First-principles data

HSE06 at r2SCAN's lattice predicts that a complex of substitutional boron and substitutional magnesium in diamond (C) (charge -1, C3v symmetry) has a ⟨d(B–C)⟩ over 3 C neighbors of the defect B of 1.516 Å.